Calculated properties

[HSE06 hybrid DFT] Al6Ag (R-3m), Ag_Al (q = 0) (site 1 of 3), supercell of 28 atoms: near-Fermi-level density of states (DOS, window half-width ≈ 0.4 eV) = 0.300 states/eV per atom
[r2SCAN+rVV10] ZrIrAs (P31m), neutral As vacancy (next to 6 Ir and 3 Zr), 27-atom cell: near-Fermi-level density of states (DOS, window half-width ≈ 0.4 eV) = 0.424 states/eV per atom